Mg₃Hf₂ZrNi₃ (Amm2) by PBEsol => formation energy per atom -0.17 eV/atom
W2S2TeSe (Imm2) by rev-vdW-DF2 => formation energy per atom -0.59 eV/atom
ordered Hf₀.₅Zr₀.₅Mo₂O₈ (C2/m) by r2SCAN+D3(BJ) => formation energy per atom -2.60 eV/atom
ordered Cd₀.₆Hg₀.₄Se₀.₂S₀.₈ (Imm2) by PET-MAD-S 1.6 (machine-learned potential) => formation energy per atom -0.57 eV/atom
NbW₂Mo (Immm) by AM05 (remark: doubtful: it includes the strain energy of another functional's geometry) => formation energy per atom -0.08 eV/atom
Sc₂SbS (R3̄m) by LDA (remark: doubtful: it includes the strain energy of another functional's geometry) => formation energy per atom -1.51 eV/atom
MnCo₄Ge₆ (I4̄2m) by PET-OMat-S (machine-learned potential) => formation energy per atom -0.14 eV/atom
KPbBi (P6₃mc) by HSE06 (remark: doubtful: it includes the strain energy of another functional's geometry) => formation energy per atom -0.29 eV/atom
TaW6 (R-3) by r2SCAN+D3(BJ) (remark: doubtful: it includes the strain energy of another functional's geometry) => formation energy per atom -0.05 eV/atom
Ag₂Cu (P4/nmm) by rMS-RPBEl (remark: doubtful: it includes the strain energy of another functional's geometry) => formation energy per atom 0.05 eV/atom
Mn3Al10 (P63/mmc) by HSE06 (remark: doubtful) => formation energy per atom -0.06 eV/atom
ZrAuGa (F-43m) by MS0 (remark: doubtful: it includes the strain energy of another functional's geometry) => formation energy per atom -0.78 eV/atom
Ag₂RhI₆ (R3̄) by rVV10 => formation energy per atom -0.55 eV/atom
CoAg₃Ti₃Al (C222) by MACE-MPA-0 (machine-learned potential) (remark: doubtful: it relaxed to a cell whose proportions differ from the given one's by over 8%) => formation energy per atom 0.05 eV/atom
Zr₂NbSe₆ (C2/m) by BEEF-vdW (remark: doubtful: it includes the strain energy of another functional's geometry) => formation energy per atom -1.11 eV/atom
NaLiTe (Pnma) by LDA => formation energy per atom -1.02 eV/atom
Hf₂BN (Cmcm) by r2SCAN => formation energy per atom -1.34 eV/atom
Ti₃Ir₂Ge₃ (P6̄2m) by LDA (remark: doubtful: it includes the strain energy of another functional's geometry) => formation energy per atom -0.69 eV/atom
Pt₂Ni₃Cu₅ (P6̄m2) by r2SCAN (remark: doubtful: it includes the strain energy of another functional's geometry) => formation energy per atom 0.03 eV/atom
ordered Sr₀.₅Ca₀.₅AsP₂ (P1) by OFR2 => formation energy per atom -0.65 eV/atom
ordered Sn₀.₆Si₀.₃Ge₀.₁ (Cm) by AM05 (remark: doubtful: it includes the strain energy of another functional's geometry) => formation energy per atom 0.11 eV/atom
SrPt₄P₆ (C2/c) by TPSS (remark: doubtful: it includes the strain energy of another functional's geometry) => formation energy per atom -0.74 eV/atom
CuAlSTe (Cc) by vdW-DF-cx (remark: doubtful: it includes the strain energy of another functional's geometry) => formation energy per atom -0.56 eV/atom
Au₆Zn₈Ga (R3̄) by r2SCAN+SOC => formation energy per atom -0.22 eV/atom
Zr2VC (P63/mmc) by r2SCAN => formation energy per atom -0.31 eV/atom
CoO₈Cl₂ (R3̄) by HSE06 (remark: doubtful: it includes the strain energy of another functional's geometry) => formation energy per atom -0.15 eV/atom
Zr₅NbPt₂ (P4̄m2) by HSE06 (remark: doubtful: it includes the strain energy of another functional's geometry) => formation energy per atom -0.61 eV/atom
AgGa₂Al₃ (C2/m) by HSE06 (remark: doubtful: it includes the strain energy of another functional's geometry) => formation energy per atom 0.03 eV/atom
ZrSe₂I₂ (C2/m) by LDA (remark: doubtful: it includes the strain energy of another functional's geometry) => formation energy per atom -1.14 eV/atom
Ga3Al2N3Sb2 (Cm) by PBEsol (remark: doubtful: a reported test of magnetic order or of stability may not show what is said of it) => formation energy per atom -0.33 eV/atom
Mg2Hg2Zn3CdS8 (Pm) by PBEsol (remark: doubtful: it relaxed to a cell whose proportions differ from the given one's by over 8%) => formation energy per atom -0.78 eV/atom
Fe4Ru8MgInGa2 (I4/mmm) by PBEsol => formation energy per atom 0.05 eV/atom